Simulation summary

crystal, space group, theory, volume [Å³/atom]
tetragonal Ga₄InIrNd, No. 123, DFT-PBEsol, 19.0
triclinic Ti₄CN₂, No. 1, PET-OMAD-S (machine-learned potential), 10.7